At the rev-vdW-DF2//r2SCAN+rVV10 level, the reaction O-H* + HfI4 → O-HfI3* + HI at a full inhibitor layer of butylphosphonic acid (bound by BuPO3H2 + OH* → PC4H10O3* + H2O; 3.4 per nm²) on a-SiO2 slab with 4.1 surface OH per nm² (in-plane cell area 1.45 nm²) (remark: not checked against measurements; an unconfirmed saddle; one patch of a glass that a learned potential made; the slab has a lower form) shows a saddle-point energy relative to the isolated reactants of 1.39 eV, a barrier height measured from the adsorbed state of 2.61 eV and an inhibitor-induced shift in transition-state energy (inhibited minus uninhibited surface, each at its best site) of 1.97 eV.